DFT results

N$_{2}$/α-quartz SiO$_{2}$(0001), geminal silanol density 9.7 nm⁻², associative (non-dissociative) adsorption at 0.70 nm⁻² by rev-vdW-DF2//r²SCAN+rVV10 (remark: the same calculation in r2SCAN+rVV10 missed its lab check) → adsorption energy (negative if bound) -0.11 eV
GaMe3 adsorbed on Si(111), with one CH3 on each top Si atom, associative (non-dissociative) adsorption at 0.87 nm⁻² by rev-vdW-DF2//r²SCAN+rVV10 (remark: not checked against measurements) → adsorption energy (negative if bound) -0.38 eV
HfCp(NMe2)3 adsorbed on hydroxylated monoclinic HfO2(-111), with 2.3 terminal OH and 2.3 bridging OH per nm², associative (non-dissociative) adsorption at 0.76 nm⁻² by RPBE-D3//r²SCAN+rVV10 (remark: not checked against measurements) → adsorption energy (negative if bound) -1.14 eV
RuO$_{4}$ on clean α-Al$_{2}$O$_{3}$(0001), associative (non-dissociative) adsorption at 0.73 nm⁻² by RPBE-D3//r²SCAN+rVV10 (remark: not checked against measurements; the gap nearly closes, so it's sensitive to the cell and method) → adsorption energy (negative if bound) -1.41 eV